LAK ΔSCF on r2SCAN geometries run on amorphous HfO2 film between (111)-oriented platinum electrodes, Pt atom (bonded to 1 O at 2.10 Å and 8 Pt at 2.70 to 2.98 Å; in the electrode's outer plane) in a stack (remark: atoms' shifts narrowly missed their lab check; one small model of the interface; the stack has a lower, rebuilt form) finished: core-level Pt 4f binding-energy shift (relative to the mean line inside the electrode) = 0.25 eV
PBEsol ΔSCF on r2SCAN geometries run on β-Si3N4 [P63/m], interstitial Pt, charge -2, atom: Pt with 5 Si at 2.47 to 3.10 Å and 9 N at 2.65 to 2.97 Å, part of the defect (remark: such values missed their lab check, which had only other elements; less sure, as charge may have moved towards the hole) finished: core-level Pt 4f binding-energy shift (relative to Pt on Si's site at charge 0) = -4.75 eV
r2SCAN ΔSCF run on amorphous Al2O3 film between (111)-oriented platinum electrodes, Pt atom (bonded to 9 Pt at 2.70 to 2.84 Å and 2 Al at 2.83 to 2.96 Å; in the electrode's outer plane) in a stack (remark: atoms' shifts narrowly missed their lab check; one small model of the interface) finished: core-level Pt 4f binding-energy shift (relative to the mean line inside the electrode) = -0.03 eV
PBEsol ΔSCF on r2SCAN geometries run on alpha-Al2O3 [R-3c, rhombohedral], Pt interstitial defect, charge 0, atom: Pt with 3 O at 1.91 to 2.37 Å and 4 Al at 2.20 to 2.43 Å, part of the defect (remark: such values missed their lab check, which had only other elements) finished: core-level Pt 4f binding-energy shift (relative to Pt on Al's site at charge +1) = -4.25 eV
PBEsol ΔSCF on r2SCAN geometries run on amorphous ZrO2 film between (111)-oriented platinum electrodes, Pt atom (bonded to 9 Pt at 2.73 to 2.83 Å; in the electrode's outer plane) in a stack (remark: atoms' shifts narrowly missed their lab check; one small model of the interface) finished: core-level Pt 4f binding-energy shift (relative to the mean line inside the electrode) = -0.21 eV, initial-state part of the Pt 4f shift (relative to the mean line inside the electrode) = -0.38 eV, final-state (screening) part of the Pt 4f shift (relative to the mean line inside the electrode) = 0.17 eV
LAK ΔSCF on r2SCAN geometries run on amorphous SiO2 between Pt(111) electrodes, Pt atom (bonded to 9 Pt at 2.69 to 2.83 Å; in the electrode's outer plane) in a stack (remark: atoms' shifts narrowly missed their lab check; one small model of the interface; the stack has a lower, rebuilt form) finished: core-level Pt 4f binding-energy shift (relative to the mean line inside the electrode) = -0.38 eV
HSE06 ΔSCF on r2SCAN geometries run on monoclinic ZrO2 [P21/c], Pt on Zr's site, charge 0, atom: Pt with 6 O at 1.98 to 2.14 Å, part of the defect (remark: such values missed their lab check, which had only other elements) finished: core-level Pt 4f binding-energy shift (relative to Pt on Zr's site at charge -2) = 3.22 eV